Calculated properties

| formula | symmetry | method | calculated energy band gap [eV] | measured |
|---|---|---|---|---|
| monoclinic PbNiF4 | P21/c, no. 14 | HSE06 | 5.45 | - |
| zinc-blende NaCl | - | r2SCAN | 5.55 | NaCl (NaCl structure, Fm-3m): band gap = 8.5 eV (approximate value) |